Simulation summary

MgGeO3 [P21/m] by r²SCAN+rVV10 shifted to the HSE06 gap -> principal index of refraction at λ = 589 nm with vibration direction 17° from c 1.70, n (λ = 589 nm, E at 26° to a) 1.71, refractive index along the b axis at 589 nm 1.73; vs measured: MgGeO3 (phase not stated): refractive index 1.759 (at 589 nm, greatest principal value)
Bi3 Cr4 La1 O12 [No. 6] by r²SCAN+U shifted to the HSE06 gap -> principal index of refraction at λ = 589 nm with vibration direction 20° from c 2.54, refractive index along the b axis at 589 nm 2.55, n (λ = 589 nm, E at 20° to a) 2.57